Computed values

tetragonal RuW2Ta3 in #123 / DFT (PBEsol) / c33: 440.9 GPa / c44: 87.42 GPa / unscreened plasma energy averaged over polarisation directions: 5.373 eV / Drude ħω_p (ab-plane component): 5.567 eV / c-axis Drude plasma frequency: 4.963 eV / ρ0λ averaged over transport directions: 10.82 10⁻¹⁶ Ω m²
hexagonal CuZr6P2 in #189 / DFT (PBEsol) / c33: 205.3 GPa / c44: 81.57 GPa / isotropic Poisson ratio (VRH): 0.288 / aggregate compressional wave velocity VP: 5.777 km/s / vt (polycrystal): 3.151 km/s / Debye characteristic temperature from elastic data: 397.1 K